DFT results

Formula  Symmetry  Case  Theory  Lowest optical phonon at the zone centre (negative if imaginary) [cm⁻¹]
AuMoHf2  Fm-3m  -  MACE-MPA-0 (machine-learned potential)  113.8
Ra2NaO6Br  Fm-3m  -  PET-MAD-S 1.6+D3(BJ) (machine-learned potential)  96.97
Zn2RuLa3  P4/mmm  -  DFT (r2SCAN)  40.58
CdCa4Ba  P4/mmm  -1.5% biaxial strain parallel to (001)  HSEsol  37.11